A (010)-oriented surface of Hf3Se4 (Cmmm, no. 65) was studied in r2SCAN, where its surface energy γ equals 0.33 J m-2.